Q: What does PET-OMat-S (machine-learned potential) give for Co2Fe2Mn (space group Immm) (remark: without LO-TO splitting)?
A: The top zone-centre optical mode is 250 cm-1.

Task: estimate the MACE-MPA-0 (machine-learned potential) result for CoRh (space group P6_3/mmc) (remark: without LO-TO splitting).
Answer: top zone-centre optical mode 238 cm-1

Task: estimate the GGA-PBE result for MgCdZn2S4 (space group P3m1) (remark: without LO-TO splitting).
Answer: top zone-centre optical mode 367 cm-1

Task: estimate the MACE-MPA-0 (machine-learned potential) result for MoSiC2 (space group P6_3mc) (remark: without LO-TO splitting).
Answer: top zone-centre optical mode 659 cm-1

Q: What does PET-OMAD-S (machine-learned potential) give for Nb2SiC (space group P4/mmm) (remark: without LO-TO splitting)?
A: The top zone-centre optical mode is 500 cm-1.

Task: estimate the MACE-MPA-0 (machine-learned potential) result for GeSi2C2Sn (space group P3m1) (remark: without LO-TO splitting).
Answer: top zone-centre optical mode 726 cm-1

Task: estimate the PET-OMat-S (machine-learned potential) result for TiZrHfN3 (space group Imm2) (remark: without LO-TO splitting).
Answer: top zone-centre optical mode 554 cm-1

Task: estimate the GGA-PBEsol result for TaCrO4 (space group Cmmm) (remark: without LO-TO splitting).
Answer: top zone-centre optical mode 771 cm-1

Task: estimate the PET-OMat-S (machine-learned potential) result for ZnPdZr2 (space group P4/mmm) (remark: without LO-TO splitting).
Answer: top zone-centre optical mode 186 cm-1

Q: What does PET-OMAD-S (machine-learned potential) give for MoW2Si6 (space group Immm) (remark: without LO-TO splitting)?
A: The top zone-centre optical mode is 445 cm-1.

Q: What does GGA-PBEsol give for ZnMg4O5 (space group C2/m) (remark: without LO-TO splitting)?
A: The top zone-centre optical mode is 578 cm-1.

Task: estimate the PET-OMat-S+D3(BJ) (machine-learned potential) result for NbScSi2 (space group Pmn2_1) (remark: without LO-TO splitting).
Answer: top zone-centre optical mode 428 cm-1

Q: What does PET-MAD-S 1.6 (machine-learned potential) give for Ta2HfC3 (space group Immm) (remark: without LO-TO splitting)?
A: The top zone-centre optical mode is 605 cm-1.

Q: What does rVV10 give for GeSb2SeTe3 (space group R3m) (remark: without LO-TO splitting)?
A: The top zone-centre optical mode is 166 cm-1.

Q: What does GGA-PBEsol give for HfZr3 (space group P-6m2) (remark: without LO-TO splitting)?
A: The top zone-centre optical mode is 145 cm-1.

Task: estimate the rVV10 result for Ge2SSe (space group P2_1/m) (remark: without LO-TO splitting).
Answer: top zone-centre optical mode 283 cm-1